SevenNet-l3i5 (machine-learned potential) predicts that CoPt$_{2}$Ni (Pmmm) has a shear modulus (Hill average) of 91.26 GPa, a Young's modulus (Hill average) of 240.6 GPa, a Poisson's ratio (Hill average) of 0.318, a longitudinal speed of sound in a polycrystal of 4.668 km/s, a transverse speed of sound in a polycrystal of 2.411 km/s and an elastic Debye temperature of 338.1 K.